First-principles data

At the transition-state theory on PBEsol with r2SCAN+rVV10's prefactor level, a Pd monomer on Cu(111) (remark: the same calculation in r2SCAN+rVV10 missed its lab check on barriers; only a scale, as the barrier is under 3 kT) shows a rate per path of hopping in the easiest direction (25 °C) of 3.3e+11 s⁻¹, a rate per path of hopping in the easiest direction (100 °C) of 4.7e+11 s⁻¹, a rate per path of hopping in the easiest direction (250 °C) of 6.9e+11 s⁻¹ and a rate per path of hopping in the easiest direction (400 °C) of 8.6e+11 s⁻¹.